Computed values

GGA-PBEsol run on Y3PSe2 (space group P-3m1), (11-20) facet, thickness t = 8.0 Å finished: workfunction = 3.16 eV
GGA-PBEsol run on CsFeMo2O8 (space group P-3), neutral Fe-on-Mo antisite, 36-atom cell, from the pure elements (remark: not the ground state) finished: E_form = 4.83 eV
r²SCAN+D3(BJ)-ATM+SOC run on Ga4V2Hf (space group I4/mmm), (101) facet, thickness t = 16.0 Å (remark: doubtful: it includes the strain energy of another functional's geometry) finished: surface energy γ = 1.85 J/m^2
GGA-PBEsol run on V12CoPd3 (space group Fm-3) finished: electronic DOS in a window of about ±0.4 eV centered on the Fermi energy = 1.257 states/eV per atom, formation energy referenced to the Pm-3n phases of V3Co and V3Pd = -2.520 meV per atom